Calculated properties

* MgRh3Zn2 [P4/mmm]: r2SCAN meta-GGA ħω_p 6.80 eV, v<sub>F</sub>,rms 7.29 ×10⁵ m/s, interconnect figure of merit ρλ 7.91 ×10⁻¹⁶ Ω m², min. plasma freq. 6.28 eV, maximum plasma frequency 7.04 eV, ρλ product along the best axis 7.26 ×10⁻¹⁶ Ω m²
* Sc<sub>2</sub>Pd<sub>2</sub>Ga<sub>3</sub> [C2/m, monoclinic]: r2SCAN meta-GGA shear elastic modulus 47.5 GPa, tensile modulus 126 GPa, Poisson's coefficient ν 0.32, density 7.08 g cm⁻³, inverse volume compressibility 116 GPa, universal anisotropy factor A<sub>U</sub> 0.59
* Pd<sub>3</sub>Zn<sub>2</sub>Al [Cmmm, orthorhombic]: r2SCAN meta-GGA L* (CIELAB colour) 81, CIELAB red-green coordinate a* 7, color parameter b* 20, metric chroma C*<sub>ab</sub> 21
* SrMnAs<sub>2</sub> [P4/nmm, tetragonal]: r2SCAN meta-GGA spectral reflectance R(λ) at 450 nm 33 %, spectral reflectance R(λ) at 550 nm 33 %, spectral reflectance R(λ) at 633 nm 33 %, spectral reflectance R(λ) at 650 nm 34 %
* HfZrSb [P4/nmm, tetragonal]: r2SCAN meta-GGA DOS(E<sub>F</sub>) (with SOC) 0.64 per eV per atom
* Au<sub>2</sub>ZrTe<sub>3</sub> [C2/m, monoclinic]: r2SCAN+rVV10 hull distance 26 meV per atom, atomisation energy per atom 4.05 eV per atom, density 8.87 g cm⁻³, DFT+SOC formation energy -0.523 eV per atom
* Mg<sub>8</sub>RhAg<sub>2</sub> [Immm, orthorhombic]: r2SCAN meta-GGA avg. Bader charge (Mg) 1.41 e, avg. Bader charge (Rh) -4.99 e, avg. Bader charge (Ag) -3.14 e
* CsCaPuF<sub>6</sub> [Imma, orthorhombic]: r2SCAN+U average QTAIM atomic volume of Cs 41.3 Å³, average QTAIM atomic volume of Ca 11.6 Å³, average QTAIM atomic volume of Pu 19.6 Å³, average QTAIM atomic volume of F 18.6 Å³